Simulation summary

PET-OMat-S (machine-learned potential) predicts that monoclinic Au3Zn5Cu3 intermetallic in #8 has a shear modulus (VRH average) of 24.60 GPa, a polycrystalline Young's modulus (Hill) of 68.78 GPa, a Γ-point frequency of the computational cell's topmost phonon branch of 179.1 cm^-1, an enthalpy of mixing ΔH_mix from the C2/m end members Au3Cu8 and Au3Zn8 of -45.24 meV atom⁻¹, a Poisson's ratio ν_H in the Hill approximation of 0.398 and a longitudinal sound speed in the polycrystalline material of 3.569 km/s.
PET-OMAD-S (machine-learned potential) predicts that monoclinic tantalum molybdenum carbide TaMoC2 in #3 has a shear modulus (VRH average) of 168.1 GPa, a polycrystalline Young's modulus (Hill) of 424.4 GPa, a Poisson's ratio ν_H in the Hill approximation of 0.262, a longitudinal sound speed in the polycrystalline material of 6.689 km/s, a polycrystalline shear wave velocity of 3.797 km/s and a θ_D from elastic constants of 570.1 K.
PET-OMAD-S+D3(BJ) (machine-learned potential) predicts that monoclinic Ti4Ru6Bi2SbAs in #8 has a shear modulus (VRH average) of 80.30 GPa, a polycrystalline Young's modulus (Hill) of 210.7 GPa, a Γ-point frequency of the computational cell's topmost phonon branch of 297.9 cm^-1, an enthalpy of mixing ΔH_mix from the R3m end members Ti2Ru3BiSb and Ti2Ru3BiAs of 3.967 meV atom⁻¹, a Poisson's ratio ν_H in the Hill approximation of 0.312 and a longitudinal sound speed in the polycrystalline material of 5.309 km/s.
PBEsol predicts that CsKIn3 in I4/mmm has a shear modulus (VRH average) of 9.10 GPa, a polycrystalline Young's modulus (Hill) of 23.50 GPa, an elastic constant C11 of 49.80 GPa, an elastic constant C12 of 6.41 GPa, an elastic constant C13 of 7.26 GPa and an elastic constant C33 of 30.70 GPa.
PET-OMat-S (machine-learned potential) gives Ag2FeSnSeS3 in Pmn21 (remark: not the ground state) a shear modulus (VRH average) of 15.12 GPa, a polycrystalline Young's modulus (Hill) of 41.37 GPa, a Γ-point frequency of the computational cell's topmost phonon branch of 301.9 cm^-1, an enthalpy of mixing ΔH_mix from the Pmn21 end members Ag2FeSnSe4 and Ag2FeSnS4 of 4.618 meV atom⁻¹, a Poisson's ratio ν_H in the Hill approximation of 0.368 and a longitudinal sound speed in the polycrystalline material of 3.848 km/s.
MACE-MPA-0 (machine-learned potential) predicts that monoclinic molybdenum antimonide Mo2Sb3 in #12 has a shear modulus (VRH average) of 64.47 GPa, a polycrystalline Young's modulus (Hill) of 165.9 GPa, a Poisson's ratio ν_H in the Hill approximation of 0.287, a longitudinal sound speed in the polycrystalline material of 4.952 km/s, a polycrystalline shear wave velocity of 2.707 km/s and a θ_D from elastic constants of 325.6 K.
PET-OMat-S (machine-learned potential) predicts that orthorhombic Rh6NiPt intermetallic in #65 has a shear modulus (VRH average) of 127.5 GPa, a polycrystalline Young's modulus (Hill) of 324.9 GPa, a Γ-point frequency of the computational cell's topmost phonon branch of 243.9 cm^-1, an enthalpy of mixing ΔH_mix from the I4/mmm end members Rh3Ni and Rh3Pt of 8.783 meV atom⁻¹, a Poisson's ratio ν_H in the Hill approximation of 0.274 and a longitudinal sound speed in the polycrystalline material of 5.608 km/s.
PBEsol gives MgZn7S4Se4 in P3m1 a shear modulus (VRH average) of 27.42 GPa, a polycrystalline Young's modulus (Hill) of 72.52 GPa, an elastic constant C11 of 107.8 GPa and an elastic constant C12 of 51.83 GPa.
PBEsol gives rhombohedral sodium rhodium selenide NaRhSe2 in #160 a shear modulus (VRH average) of 22.98 GPa, a polycrystalline Young's modulus (Hill) of 61.10 GPa, an elastic constant C11 of 120.3 GPa and an elastic constant C12 of 45.95 GPa.
r2SCAN+D3(BJ) gives monoclinic Hg2SeS in #11 a shear modulus (VRH average) of 10.22 GPa, a polycrystalline Young's modulus (Hill) of 26.75 GPa and a Poisson's ratio ν_H in the Hill approximation of 0.308.
PET-MAD-S 1.6 (machine-learned potential) predicts that tetragonal silver tin antimonide AgSn5Sb4 in #139 has a shear modulus (VRH average) of 17.56 GPa, a polycrystalline Young's modulus (Hill) of 47.77 GPa, an elastic constant C11 of 90.87 GPa, an elastic constant C12 of 53.92 GPa, an elastic constant C13 of 23.08 GPa and an elastic constant C33 of 131.5 GPa.
MACE-MPA-0 (machine-learned potential) predicts that tetragonal RuIrCu intermetallic in #129 has a shear modulus (VRH average) of 122.0 GPa, a polycrystalline Young's modulus (Hill) of 310.8 GPa, an elastic constant C11 of 468.4 GPa, an elastic constant C12 of 117.8 GPa, an elastic constant C13 of 173.1 GPa and an elastic constant C33 of 259.5 GPa.
PBEsol gives rhombohedral Ti3Si4C7 in #160 a shear modulus (VRH average) of 53.79 GPa, a polycrystalline Young's modulus (Hill) of 147.8 GPa, an elastic constant C11 of 365.1 GPa and an elastic constant C12 of 116.3 GPa.
MACE-MPA-0 (machine-learned potential) predicts that orthorhombic Co2Cu4AgAl intermetallic in #25 has a shear modulus (VRH average) of 41.71 GPa, a polycrystalline Young's modulus (Hill) of 113.0 GPa, a Γ-point frequency of the computational cell's topmost phonon branch of 260.8 cm^-1, a Poisson's ratio ν_H in the Hill approximation of 0.355, a longitudinal sound speed in the polycrystalline material of 4.715 km/s and a polycrystalline shear wave velocity of 2.236 km/s.
r2SCAN+rVV10 gives trigonal magnesium manganese bromide Mg2MnBr6 in #162 a shear modulus (VRH average) of 12.18 GPa, a polycrystalline Young's modulus (Hill) of 30.78 GPa, an elastic constant C11 of 63.17 GPa, an elastic constant C12 of 18.48 GPa, an elastic constant C13 of 7.85 GPa and an elastic constant C33 of 24.55 GPa.
SevenNet-l3i5 (machine-learned potential) gives rhombohedral barium strontium lutetium oxide Ba2SrLu4O9 in #155 a shear modulus (VRH average) of 54.72 GPa, a polycrystalline Young's modulus (Hill) of 140.7 GPa, an elastic constant C11 of 201.4 GPa, an elastic constant C12 of 84.56 GPa, an elastic constant C13 of 50.76 GPa and an elastic constant C33 of 211.6 GPa.
SevenNet-l3i5 (machine-learned potential) predicts that monoclinic Ir3Se2Te4 in #12 has a shear modulus (VRH average) of 24.27 GPa, a polycrystalline Young's modulus (Hill) of 66.22 GPa, a Poisson's ratio ν_H in the Hill approximation of 0.364, a longitudinal sound speed in the polycrystalline material of 3.374 km/s, a polycrystalline shear wave velocity of 1.559 km/s and a θ_D from elastic constants of 183.8 K.
MACE-MPA-0 (machine-learned potential) predicts that HfNbCoSi2 in C2/m has a shear modulus (VRH average) of 98.78 GPa, a polycrystalline Young's modulus (Hill) of 252.6 GPa, a Poisson's ratio ν_H in the Hill approximation of 0.278, a longitudinal sound speed in the polycrystalline material of 6.105 km/s, a polycrystalline shear wave velocity of 3.383 km/s and a θ_D from elastic constants of 456.2 K.
PBEsol gives monoclinic indium gallium aluminum phosphide In3Ga2Al3P8 in #6 a shear modulus (VRH average) of 40.64 GPa, a polycrystalline Young's modulus (Hill) of 103.8 GPa, a Poisson's ratio ν_H in the Hill approximation of 0.277 and a Vickers hardness predicted by an empirical model of 6.136 GPa.
PBEsol gives ZrMoO5 in C2/c a shear modulus (VRH average) of 21.02 GPa, a polycrystalline Young's modulus (Hill) of 52.76 GPa, a Poisson's ratio ν_H in the Hill approximation of 0.255, a longitudinal sound speed in the polycrystalline material of 4.171 km/s, a polycrystalline shear wave velocity of 2.392 km/s and a θ_D from elastic constants of 306.2 K.
MACE-MPA-0 (machine-learned potential) predicts that orthorhombic SrCa2PdAl3Ge2 in #38 has a shear modulus (VRH average) of 34.20 GPa, a polycrystalline Young's modulus (Hill) of 85.12 GPa, a Γ-point frequency of the computational cell's topmost phonon branch of 264.2 cm^-1, an enthalpy of mixing ΔH_mix from the P-62m end members Ca3PdAl3Ge2 and Sr3PdAl3Ge2 of 5.292 meV atom⁻¹, a Poisson's ratio ν_H in the Hill approximation of 0.244 and a longitudinal sound speed in the polycrystalline material of 4.881 km/s.
MACE-MPA-0 (machine-learned potential) gives AgAlSiTeSe3 in P1 a shear modulus (VRH average) of 16.41 GPa, a polycrystalline Young's modulus (Hill) of 42.19 GPa, a Γ-point frequency of the computational cell's topmost phonon branch of 367.6 cm^-1, an enthalpy of mixing ΔH_mix from the I-4 end members AgAlSiTe4 and AgAlSiSe4 of 7.226 meV atom⁻¹, a Poisson's ratio ν_H in the Hill approximation of 0.286 and a longitudinal sound speed in the polycrystalline material of 3.444 km/s.
MACE-MPA-0+D3(BJ) (machine-learned potential) predicts that orthorhombic zinc metastannate in #30 has a shear modulus (VRH average) of 61.35 GPa, a polycrystalline Young's modulus (Hill) of 164.3 GPa, a Poisson's ratio ν_H in the Hill approximation of 0.339, a longitudinal sound speed in the polycrystalline material of 6.070 km/s, a polycrystalline shear wave velocity of 2.997 km/s and a θ_D from elastic constants of 446.6 K.
PET-OMat-S (machine-learned potential) gives YZr3Cu2 in P4mm a shear modulus (VRH average) of 34.27 GPa, a polycrystalline Young's modulus (Hill) of 90.81 GPa, an elastic constant C11 of 130.5 GPa, an elastic constant C12 of 52.38 GPa, an elastic constant C13 of 74.86 GPa and an elastic constant C33 of 113.8 GPa.